Calculated properties

Calculations on Nd2Ti3O9 (neodymium titanium oxide) (Cm) with DFT (r2SCAN) yield a formation energy from the elements of -3.51 eV/atom.
With DFT (r2SCAN), we obtain for Zn3V2O8 (zinc vanadium oxide) (R-3m) a formation energy from the elements of -2.13 eV/atom.